Computed values

Task: estimate the SevenNet-l3i5 (machine-learned potential) result for TiVMn2B2 (space group Fmm2).
Answer: ΔE<sub>mix</sub> vs. Fmmm VMnB and Fmmm TiMnB -55.67 meV atom⁻¹